Sc₂Ni₁₂P₇(12-31) surface (space group P-6, hexagonal)
functional: RPBE
remark: on the Ni2P3 side of (12−31), nearest to Ni
barrier to splitting gaseous H2 in RPBE: 0.17 eV

Ni5O6 (space group C2/m), (10-1) surface
functional: RPBE
remark: on (10−1), next to Ni and O
barrier to splitting gaseous H2 in RPBE: 0.60 eV
transition-state energy for splitting H2 in RPBE: 0.60 eV
energy of H2's fragments side by side in RPBE: -0.29 eV

Fe5Pt4 (space group I4/mmm), (110) surface
functional: RPBE
remark: on (110), next to Pt
barrier to splitting gaseous H2 in RPBE: 0.16 eV
transition-state energy for splitting H2 in RPBE: 0.16 eV

Ti₅CN₄(10-110) surface (space group R-3m, rhombohedral)
functional: RPBE
remark: on (1 0 −1 10), next to C and Ti
barrier to splitting gaseous H2 in RPBE: 0.78 eV
transition-state energy for splitting H2 in RPBE: 0.78 eV
energy of H2's fragments side by side in RPBE: 0.70 eV

BaPdTl₃(112) surface (space group I4mm, tetragonal)
functional: RPBE
remark: on the Tl side of (112), next to Ba
barrier to splitting gaseous H2 in RPBE: 0.836 eV

ZrCuGe(210) surface (space group Pnma, orthorhombic)
functional: RPBE
remark: on (210), next to Cu and Zr
barrier to splitting gaseous H2 in RPBE: 0.278 eV
barrier to splitting adsorbed H2 in RPBE: 0.47 eV
transition-state energy for splitting H2 in RPBE: 0.28 eV
energy of H2's fragments side by side in RPBE: -0.54 eV

Ba₂Cu₂Al(0001) surface (space group R-3m, rhombohedral)
functional: RPBE
remark: on (0001), next to Ba
barrier to splitting gaseous H2 in RPBE: 0.334 eV
transition-state energy for splitting H2 in RPBE: 0.33 eV
energy of H2's fragments side by side in RPBE: -0.84 eV

L12 FePt3 (space group Pm-3m), (111) surface
functional: RPBE
remark: on (111), nearest to Pt
barrier to splitting gaseous H2 in RPBE: 0.18 eV
transition-state energy for splitting H2 in RPBE: 0.18 eV

Cu4Sn (space group I4/m), (121) surface
functional: RPBE
remark: on (121), next to Cu
barrier to splitting gaseous H2 in RPBE: 0.705 eV
transition-state energy for splitting H2 in RPBE: 0.71 eV
energy of H2's fragments side by side in RPBE: -0.24 eV

Nb₂Fe₃Ir(10-10) surface (space group P6₃/mmc, hexagonal)
functional: RPBE
remark: on (10−10), with the saddle 0.04 eV below the gas
barrier to splitting gaseous H2 in RPBE: 0.00 eV

ZrGa₄C₄(0001) surface (space group P-3m1, trigonal)
functional: RPBE
remark: on the Ga side of (0001), next to C and Ga
barrier to splitting gaseous H2 in RPBE: 1.352 eV
transition-state energy for splitting H2 in RPBE: 1.35 eV
energy of H2's fragments side by side in RPBE: 0.37 eV

Pr₃Cu₄Sn₄(011) surface (space group Immm, orthorhombic)
functional: RPBE
remark: on (011), next to Pr and Sn
barrier to splitting gaseous H2 in RPBE: 0.61 eV
transition-state energy for splitting H2 in RPBE: 0.61 eV
energy of H2's fragments side by side in RPBE: 0.06 eV